Li4CaCdSn2 (R-3m) was studied in DFT (PBEsol), where its electronic DOS in a window of about ±0.2 eV centered on the Fermi energy equals 0.276 states/eV per atom.

Within r2SCAN meta-GGA, a sheet of HfSnSSe3 is found to have an electronic DOS in a window of about ±0.2 eV centered on the Fermi energy of 0.114 states/eV per atom.